SCAN gives ZnCoFeSi (#216) (P = 6 GPa) a density of states at the Fermi level of 0.537 states/eV per atom, a mean Fermi velocity of 3.750 10⁵ m/s, a spin polarisation near the Fermi level of -55.54 % and a largest spin moment on one atom of 2.678 μB.